DFT results

At the DFT-PBE level, Co3Sn2S2 (space group R-3m) (no spin) shows a total energy with respect to the ferromagnetically initialised solution of 17.75 meV per Co atom. At the DFT-PBE level, Co3Zn2 (space group R-3m) (no spin) (remark: doubtful) shows a total energy with respect to the ferromagnetically initialised solution of 137.2 meV per Co atom. According to DFT-r2SCAN, antiperovskite MgCCo3 (no spin) (remark: doubtful: it includes the strain energy of another functional's geometry) has a total energy with respect to the ferromagnetically initialised solution of 29.17 meV per Co atom. According to DFT-PBE, Co3Pd (space group C2/m) (no spin) (remark: doubtful: it includes the strain energy of another functional's geometry) has a total energy with respect to the ferromagnetically initialised solution of 294.8 meV per Co atom. At the DFT-PBE level, SrZrCo4As4 (space group C2/m) (spins alternating (110) planes) (remark: doubtful: it includes the strain energy of another functional's geometry) shows a total energy with respect to the ferromagnetically initialised solution of 67.35 meV per Co atom. According to LDA (VWN), LaCoO3 (space group Imma) (no spin) (remark: doubtful: it includes the strain energy of another functional's geometry) has a total energy with respect to the ferromagnetically initialised solution of -15.56 meV per Co atom. According to DFT (LDA), face-centered cubic Co (spins alternating (001) planes) (remark: doubtful: it includes the strain energy of another functional's geometry) has a total energy with respect to the ferromagnetically initialised solution of 280.2 meV per Co atom. At the DFT (LDA) level, CoZrH3 (space group Cmcm) (spins alternating (001) planes) (remark: doubtful: it includes the strain energy of another functional's geometry) shows a total energy with respect to the ferromagnetically initialised solution of -0.93 meV per Co atom.